DFT results

DFT-r2SCAN run on Sr2PdAg in P4/mmm, no. 123, (110) surface, 7.9 Å slab finished: workfunction = 2.64 eV
DFT-r2SCAN run on Zr4SnC2Se in P-6m2, (11-20) surface, 5.1 Å film finished: workfunction = 3.40 eV